## ordered In0.125Al0.875N (Cm, no. 8), Au(In), atomically ordered alloy
DD-RSH-CAM results
minimum Au–N interatomic distance in charge state -1: 2.15 angstrom
off-center distance of the Au dopant, charge state -1: 0.12 angstrom
minimum Au–N interatomic distance in charge state -2: 2.15 angstrom
off-center distance of the Au dopant, charge state -2: 0.30 angstrom